First-principles data

GGA-PBEsol run on GaGeSb [P-3m1] finished: near-Fermi-level density of states (DOS, window half-width ≈ 0.4 eV) = 0.100 states/eV per atom
r²SCAN run on stannite Cu2MnGeSe4 finished: a-axis length = 5.679 Å, cell length c = 11.06 Å
r²SCAN+rVV10 run on 1T-niobium diselenide [P-3m1], Ni_Nb, dopant: Ni, 11.1% finished: a-axis length = 3.505 Å, cell length c = 6.172 Å, mean dopant-site bond length (CN = 6) = 2.412 Å, per-atom volume change ΔV/V_0 = -0.799 %
r²SCAN run on YRhZn3Cd [R3m] finished: E_f = -0.42 eV atom⁻¹
r²SCAN+rVV10 run on La2GeMoO8 [I-4], neutral V_O (next to 1 Mo), 24-atom simulation cell, with respect to the elemental phases finished: formation energy E_f = 5.28 eV
GGA-PBEsol run on Ru2IrSi3(110) surface [P4/mmm], 6.3 Å slab finished: work function = 4.94 eV
r²SCAN run on MgScIr4Ga2 [P4/mmm], neutral Ir_Ga (site 1 of 2), 32-atom host supercell finished: average displacement of first-nearest-neighbor atoms away from the defect site = 0.014 Å, maximum host-atom displacement = 0.017 Å
r²SCAN+D3(BJ)-ATM run on Ga2B2P3Sb [P1], Se_P (site 2 of 6), 1-in-12 replacement (remark: doubtful: it includes the strain energy of another functional's geometry) finished: energy of substitution = 1.18 eV
r²SCAN run on B2 NiMn [Pm-3m], Pb_Mn, 1-in-16 replacement finished: energy of substitution = 1.90 eV
r²SCAN run on Ga3Al4PAs6 [Cm], Ge_Ga (next to 2 As and 2 P), 1-in-6 replacement finished: a-axis length = 13.23 Å, cell length b = 4.029 Å, cell length c = 11.92 Å, mean dopant-site bond length (CN = 4) = 2.478 Å, per-atom volume change ΔV/V_0 = 0.565 %
MS-PBEl run on Ge2Sb4STe7 [Cm], neutral V_Te (site 5 of 7), 42-atom simulation cell, with respect to the elemental phases (remark: doubtful: it includes the strain energy of another functional's geometry) finished: formation energy E_f = 1.04 eV
GGA-PBEsol run on Zr2Ni2P3 [P-1], Fe_Ni (site 1 of 2), 1-in-8 replacement finished: near-Fermi-level density of states (DOS, window half-width ≈ 0.4 eV) = 0.486 states/eV per atom
r²SCAN run on Sr2AgPdNi4Au4 [C2] finished: density ρ = 10.78 g/cm³, average nearest-neighbor distance ⟨d_NN⟩ = 2.668 Å, a-axis length = 5.240 Å, cell length b = 9.688 Å, cell length c = 8.574 Å, cell angle beta (conventional cell) = 90.17 deg
rMS-RPBEl run on PdPtSe4 [P2_1/c] finished: V/N = 19.6 A^3/atom
HSE run on Ag2CdI4 [I-42m], (101) surface, 5.7 Å film finished: E_vac − E_VBM = 6.78 eV
HSE run on LaYSbBi [R3m], Se_Sb, 1-in-7 replacement finished: near-Fermi-level density of states (DOS, window half-width ≈ 0.4 eV) = 0.114 states/eV per atom
rVV10 run on lanthanum diiodide [Cm], neutral V_I (site 1 of 2), 36-atom host supercell finished: near-Fermi-level density of states (DOS, window half-width ≈ 0.4 eV) = 0.897 states/eV per atom
r²SCAN run on GeSi3 [P-4m2], Co substituting for Si (site 3 of 4), 1 in 24 finished: energy of substitution = 1.81 eV
GGA-PBEsol run on Ir4InSe8(001) surface [F-43m], 15.9 Å slab finished: surface energy σ = 0.49 J/m2
HSE run on Cs5AuBr4 [I4/mmm], (001) surface, 18.0 Å film finished: average nearest-neighbor distance ⟨d_NN⟩ = 3.641 Å, film thickness (nucleus to nucleus) = 14.70 Å, minimum atomic pair distance r_min = 3.628 Å
r²SCAN run on Sc3IrGa2Al3(10-10) surface [P-62m], 17.2 Å slab finished: surface energy σ = 1.76 J/m2
HSE run on Ba2AgCu(010) surface [P2_1/m], 4.6 Å slab (remark: doubtful) finished: electron affinity = 2.20 eV
PET-OMAD-S (machine-learned potential) run on CaAg4ZnGa2 [R-3m] finished: bulk modulus B_0 = 65 GPa
BEEF-vdW run on YFe4Sn6 [I-42m] (remark: doubtful: it includes the strain energy of another functional's geometry) finished: E_f = -0.06 eV atom⁻¹